Calculated properties

r2SCAN gives Sm2MoSiO8 [I-4] (remark: 4f levels left out) a theoretical minimum vertical gap between the valence and conduction bands of 2.71 eV.
r2SCAN gives CoPdP [P4/nmm] a net magnetization of 0.00 μB per atom.
r2SCAN predicts that LiLa2SbO6 [P21/c] has a modulus of elasticity in shear of 57.6 GPa and a tensile modulus of 144 GPa.
As measured, GeAs (tetragonal high-pressure phase (distorted NaCl), quenched, I4mm) has a density of 6.1 g/cm³ (X-ray density). r2SCAN+D4 predicts that NaCl-type GeAs has a crystallographic density D_x of 6.40 g cm⁻³, a signed distance to the hull of all other phases (positive above) of 186 meV/atom and an electronic density of states at the Fermi level N(E_F) of 0.29 per eV per atom.
r2SCAN gives Ba2LuCuO4 [P4/mmm] a formation energy per atom of -2.74 eV/atom.
r2SCAN gives Re2Co3Si [P63/mmc] a modulus of elasticity in shear of 209 GPa and a tensile modulus of 521 GPa.
PBE predicts that TaNbSi [P4/mbm] has a net magnetization of 0.00 μB per atom.
HSE06 predicts that AlNbSe4Br4 [P-1] has a theoretical minimum vertical gap between the valence and conduction bands of 0.48 eV.